First-principles data

amorphous InGaZnO4, O atom (bonded to 1 Ga and 2 Zn at 1.86 to 1.96 Å), defect-free, quenched sample 4; r²SCAN (remark: such values missed their lab check; a learned potential made the glass); quadrupole coupling C_Q of ¹⁷O: 5.52 MHz; field-gradient asymmetry η: 0.40
S at the Σ3 (112)[1-10] symmetric tilt grain boundary in bcc Mo, one solute atom per 0.73 nm²; GGA-PBEsol (remark: only its sign in r2SCAN was checked against measurements); Rice-Wang change in the work of separation per solute atom (negative if embrittling) (solute at its most stable site on either fracture surface): -3.33 eV
Ru(chd)(CO)3 adsorbed on Ru(0001) precovered with 10.1 O per nm², 1.59 nm² cell, chd: 1,3-cyclohexadiene; RPBE//rev-vdW-DF2 (remark: the same calculation in rev-vdW-DF2 missed its lab check on clean surfaces); adsorption energy (negative if bound): 1.54 eV; change in adsorption energy from the clean surface (positive if weaker): 2.74 eV
dissociative electron attachment to gas-phase GeBr4 yielding Br⁻ and GeBr3; CCSD(T)//ωB97X-D3(BJ) (remark: not checked against measurements); thermochemical threshold energy at 0 K: -0.17 eV
Ni(tmeda)Cl2 adsorbed on Ni/Si-terminated NiSi(111) precovered with 2.6 H per nm², 1.54 nm² cell, tmeda: tetramethylethylenediamine; rev-vdW-DF2 (remark: an adsorbed state may be short-lived); shortest bond from adsorbate Cl to surface Si: 2.20 Å; longest Ni-N bond length within the adsorbate: 2.17 Å; longest C-N bond length within the adsorbate: 1.49 Å; C-C bond length within the adsorbate: 1.51 Å; longest Ni-Cl bond length within the adsorbate: 2.38 Å
amorphous mixed oxide of indium, gallium and zinc in the atomic proportions 1:3:6, O atom (neighbours Ga at 1.92 Å (which has 4 O), Zn at 1.96 Å (4 O), In at 2.09 Å (5 O); 1.95 Å from the defect) at an O vacancy (charge +1; the missing O was bonded to 1 In, 2 Ga and 1 Zn; nearest metals Ga at 1.7 Å, Zn at 1.9 Å, In at 2.5 Å, Ga at 2.7 Å and Ga at 3.0 Å); HSE06 on r2SCAN geometries (remark: not checked against measurements; a learned potential made the glass; it may ionize in a larger cell; this form is never the stable one in HSE06); isotropic ¹⁷O hyperfine coupling: -115 MHz; principal ¹⁷O hyperfine value (smallest in size): -107 MHz; principal ¹⁷O hyperfine value (middle in size): -108 MHz; principal ¹⁷O hyperfine value (largest in size): -131 MHz
ethylene glycol adsorbed on α-cristobalite SiO2(101) with 4.9 single silanols per nm², undissociated, 0.61 molecules/nm²; r2SCAN+rVV10; shortest hydrogen bond (O-H···O, from the surface's H to the acceptor): 1.62 Å; largest change in C-O bond length on adsorption: 0.022 Å; largest change in O-H bond length on adsorption: 0.019 Å
the reaction Mo((CH3)3CN)2(N(CH3)2)2(g) + 2 SiCl4(g) + 5 H2(g) → MoSi2(s) + 2 CH3C(CH2)CH3(g) + 2 CH3NCH2(g) + 8 HCl(g) + 2 NH3(g); ωB97M(2) with measured sublimation enthalpies and rev-vdW-DF2's formation energy of the solid (remark: the same calculation in ωB97M-V missed its lab check); reaction enthalpy at 298 K: 6.05 eV